{"compound": "orthorhombic KNa2SbS2Se2", "space_group": "Fmm2, #42", "method": "HSE12s", "remark": "doubtful: it includes the strain energy of another functional's geometry", "energy of mixing from Na3SbS2Se2 and K3SbS2Se2 in the Fmm2 structure [meV/atom]": -20.80}
{"compound": "K2NaSbS2Se2", "space_group": "Fmm2", "method": "DFT-HSE06", "remark": "doubtful: it includes the strain energy of another functional's geometry", "energy of mixing from Na3SbS2Se2 and K3SbS2Se2 in the Fmm2 structure [meV/atom]": -0.318}